Calculated properties

crystal  case  theory  remark  result
gas-phase silylation Ti(CH3)2Cp2 + Si2H6 → Ti(SiH3)(CH3)Cp2 + SiH3CH3  -  ωB97X-D3(BJ)  -  ΔS‡(298 K, 1 bar) relative to separated reactants on the singlet surface -170.8 J/(mol K); ZPE(TS) − ΣZPE(isolated reactants) for the singlet path 5.4 kJ mol⁻¹
gas-phase reaction Hf(CH3O)(MeCp)2(CH3) + HOSiH2OSiH2OH → Hf(OSiH2OSiH2OH)(CH3O)(MeCp)2 + CH4  path: direct proton transfer from the second OH; second reactant: a molecular model of a pair of neighbouring silanols; surface modeled: silica  ωB97X-D3(BJ)  -  ΔS‡(298 K, 1 bar) relative to separated reactants on the singlet surface -251.8 J/(mol K); ZPE(TS) − ΣZPE(isolated reactants) for the singlet path 5.3 kJ mol⁻¹
the gas-phase oxygen transfer Rh(hfac)(CO) + N2O → RhO(hfac)(CO) + N2  hfac: hexafluoroacetylacetonate  ωB97X-D3(BJ)  -  entropy of activation at 298 K and 1 bar relative to the separated reactants on the triplet path -147.4 J/(mol K); ZPE term in the triplet-channel enthalpy barrier referenced to infinitely separated reactants -3.8 kJ mol⁻¹
gas-phase abstraction Ir(cod)Cp + CH3 → Ir(cyclo[CH2CH2CHCHCH2CHCHCH])Cp + CH4  cod: 1,5-cyclooctadiene  ωB97X-D3(BJ)  -  molar activation entropy from infinitely separated reactants along the doublet reaction path at 1 bar and 298 K -137.5 J/(mol K); vibrational zero-point component of Δ‡H on the doublet PES referenced to the separated reactants -3.3 kJ mol⁻¹
gas-phase addition reaction of RuOF4 with SiH2Cl2 giving Ru(SiH2ClO)ClF4  -  ωB97X-D3(BJ)  spin-contaminated  ΔS‡(298 K, 1 bar) relative to separated reactants on the singlet surface -167.2 J/(mol K); ZPE(TS) − ΣZPE(isolated reactants) for the singlet path 1.3 kJ mol⁻¹
gas-phase abstraction by CH3 from the copper aminoalkoxide Cu(dmap)2, yielding Cu(CH3N(CH3)CHCH(CH3)O)(dmap) and CH4  dmap: 1-dimethylamino-2-propoxide  ωB97X-D3(BJ)  -  ΔS‡(298 K, 1 bar) relative to separated reactants on the singlet surface -146.9 J/(mol K); ZPE(TS) − ΣZPE(isolated reactants) for the singlet path 0.9 kJ mol⁻¹
the gas-phase protolysis Sc(Me-amd)Cp2 + HCOOH → Sc(Me-amd)(HCOO)Cp + CpH  Me-amd: N,N'-dimethylacetamidinate  ωB97X-D3(BJ)  -  ΔS‡(298 K, 1 bar) relative to separated reactants on the singlet surface -174.5 J/(mol K); ZPE(TS) − ΣZPE(isolated reactants) for the singlet path -12.8 kJ mol⁻¹